DFT results

Bi2OS2 (P4/nmm, #129)
functional: rev-vdW-DF2
density: 7.51 g/cm³
energy above competing phases: -7 meV/atom